NbVO4 [P2/c]; r²SCAN+U; Pugh's ratio B/G 2.65; longitudinal sound velocity 7.77 km s⁻¹; v_t 3.90 km s⁻¹; average speed of sound 4.37 km s⁻¹; Debye temperature 586 K; minimum phonon thermal conductivity 1.8 W m-1 K-1
LaPt4Zn [No. 65]; r2SCAN meta-GGA (remark: metallic, and in good metals electrons carry most of the heat); Pugh's ratio B/G 2.98; longitudinal sound velocity 4.05 km s⁻¹; v_t 1.95 km s⁻¹; average speed of sound 2.19 km s⁻¹; Debye temperature 248 K; minimum phonon thermal conductivity 0.64 W m-1 K-1
La3CoGa3Si2 [No. 189]; r2SCAN meta-GGA (remark: metallic, and in good metals electrons carry most of the heat); Pugh's ratio B/G 1.98; longitudinal sound velocity 4.40 km s⁻¹; v_t 2.42 km s⁻¹; average speed of sound 2.69 km s⁻¹; Debye temperature 288 K; minimum phonon thermal conductivity 0.66 W m-1 K-1
Ca2MnRh4Ge3 [P-4m2]; r2SCAN meta-GGA (remark: metallic, and in good metals electrons carry most of the heat); Pugh's ratio B/G 2.92; longitudinal sound velocity 5.04 km s⁻¹; v_t 2.44 km s⁻¹; average speed of sound 2.75 km s⁻¹; Debye temperature 313 K; minimum phonon thermal conductivity 0.81 W m-1 K-1
Hg3AsS4Br [No. 186]; r2SCAN meta-GGA; Pugh's ratio B/G 1.92; longitudinal sound velocity 2.66 km s⁻¹; v_t 1.48 km s⁻¹; average speed of sound 1.64 km s⁻¹; Debye temperature 165 K; minimum phonon thermal conductivity 0.36 W m-1 K-1
SrCuIn6 [No. 123]; r2SCAN meta-GGA (remark: metallic, and in good metals electrons carry most of the heat); Pugh's ratio B/G 2.41; longitudinal sound velocity 3.36 km s⁻¹; v_t 1.74 km s⁻¹; average speed of sound 1.94 km s⁻¹; Debye temperature 196 K; minimum phonon thermal conductivity 0.44 W m-1 K-1
CuP4Se3Cl [No. 14]; r²SCAN+rVV10; Pugh's ratio B/G 2.33; longitudinal sound velocity 2.70 km s⁻¹; v_t 1.41 km s⁻¹; average speed of sound 1.58 km s⁻¹; Debye temperature 163 K; minimum phonon thermal conductivity 0.37 W m-1 K-1
AgH2As3O9 [No. 2]; r2SCAN meta-GGA; Pugh's ratio B/G 2.04; longitudinal sound velocity 4.00 km s⁻¹; v_t 2.18 km s⁻¹; average speed of sound 2.43 km s⁻¹; Debye temperature 317 K; minimum phonon thermal conductivity 0.89 W m-1 K-1
Y4AgAl12 [Im-3m]; r2SCAN meta-GGA (remark: metallic, and in good metals electrons carry most of the heat); Pugh's ratio B/G 1.44; longitudinal sound velocity 6.27 km s⁻¹; v_t 3.76 km s⁻¹; average speed of sound 4.16 km s⁻¹; Debye temperature 463 K; minimum phonon thermal conductivity 1.1 W m-1 K-1
Cs2CaMgAs2 [No. 115]; r²SCAN+rVV10; Pugh's ratio B/G 1.71; longitudinal sound velocity 3.35 km s⁻¹; v_t 1.92 km s⁻¹; average speed of sound 2.13 km s⁻¹; Debye temperature 198 K; minimum phonon thermal conductivity 0.39 W m-1 K-1
KHgAs [No. 194]; r²SCAN+rVV10 (remark: metallic, and in good metals electrons carry most of the heat); Pugh's ratio B/G 1.60; longitudinal sound velocity 3.11 km s⁻¹; v_t 1.82 km s⁻¹; average speed of sound 2.02 km s⁻¹; Debye temperature 195 K; minimum phonon thermal conductivity 0.40 W m-1 K-1
Ca2Pd3ZnAl4 [No. 115]; r2SCAN meta-GGA (remark: metallic, and in good metals electrons carry most of the heat); Pugh's ratio B/G 4.60; longitudinal sound velocity 4.72 km s⁻¹; v_t 1.94 km s⁻¹; average speed of sound 2.19 km s⁻¹; Debye temperature 245 K; minimum phonon thermal conductivity 0.67 W m-1 K-1